Computed values

reaction Al(N(CH3)2)(CH3)2* → Al(N(CH3)2)(CH3)* + CH3* on Al/Sc-terminated Al3Sc(111)
functional: RPBE//rev-vdW-DF2
remark: this method puts whole depositions too far uphill
surface reaction energy ΔE, each adsorbate in its own cell: -0.14 eV

amorphous SiO2 film surface with an areal OH density of 4.1/nm², inhibitor layer of pinacolborane (bound by HBpin + H* → BC6H12O2* + H2), in-plane cell area 1.45 nm²
functional: r2SCAN+rVV10
remark: this method missed its lab check on layers' densities and losses; one patch of a glass that a learned potential made; sensitive to the site; the slab has a lower form; this layer may not form
reaction energy per molecule for raising the grafting density from 0 to 0.7 nm⁻²: -1.79 eV
reaction energy per molecule for raising the grafting density from 0.7 to 1.4 nm⁻²: -1.19 eV
reaction energy per molecule for raising the grafting density from 1.4 to 2.1 nm⁻²: -1.42 eV
reaction energy per molecule for raising the grafting density from 2.1 to 2.8 nm⁻²: -0.97 eV
reaction energy per molecule for raising the grafting density from 2.8 to 3.4 nm⁻²: -0.21 eV

gas-phase electron-impact dissociative ionization e + TaO2Br → TaOBr⁺ + O + 2e
functional: B2GP-PLYP-D3(BJ)//ωB97X-D3(BJ)
remark: not checked against measurements
0 K thermochemical limit for the reaction: 14.83 eV

SiMe3F adsorbed on bare NiSi(010), in the setting Pnma, whose b is the shortest axis, coverage 0.89 × 10¹⁴ cm⁻², molecular state
functional: r2SCAN+rVV10
remark: not checked against measurements; the thin slab distorts; the surface is metastable, as it has a lower form; at best metastable, as a reacted form is lower in r2SCAN+rVV10
adsorbate binding energy E_b (more negative = stronger binding): -0.55 eV

N on O's site in amorphous Ga-Zn oxide (Ga:Zn = 1:5), at an O site originally bonded to Zn at 1.93 Å, Zn at 1.95 Å, Zn at 1.95 Å, Zn at 2.02 Å
functional: HSE06 hybrid DFT
remark: a learned potential made the glass; not checked against measurements, and a related check on crystals missed; one site in one model
transition level ε(+1/−1) measured from the VBM: 1.16 eV

TiSi2 (space group Fddd, orthorhombic), hydrogen trapped by the silicon vacancy, H coordinated by 1 Si and 2 Ti, vacancy formation energy included, H referenced to H2 gas and removed Si to elemental Si
functional: PBEsol on rescaled r2SCAN geometries
remark: not checked against measurements
solution energy E_sol excluding zero-point energy: 2.51 eV
solution energy including r2SCAN zero-point energy: 2.55 eV

C-doped ferromagnetic Co(0001) (one Co site substituted, 1.9 Å below the surface), carbon relaxes away from the ideal site
functional: r2SCAN+rVV10 on rescaled rev-vdW-DF2 geometries
remark: the same calculation in rev-vdW-DF2 missed its lab check on pure metals
E_sub (C vs. CH4(g) − 2 H2(g), Co vs. FM solid Co): 3.98 eV
segregation energy ΔE_seg referenced to a like site 4.0 Å beneath the surface (negative values favour this site): -0.09 eV

the reaction SiHBr3* → SiBr3* + H* on Si-terminated TaSi2(10-12)
functional: harmonic transition-state theory on optB88-vdW//rev-vdW-DF2
remark: the same calculation in rev-vdW-DF2 missed its lab check on barriers; the saddle is mainly another motion than the bond's breaking
log10(k_f/s⁻¹) at 200 °C: 11.1
log10(k_f/s⁻¹) at 300 °C: 11.3
log10(k_f/s⁻¹) at 400 °C: 11.4
log10 of the reverse rate constant in s⁻¹ at 300 °C, per site at unit coverages: 3.6
log10 of the reactive uptake coefficient per gas-surface collision at T = 300 °C: -0.7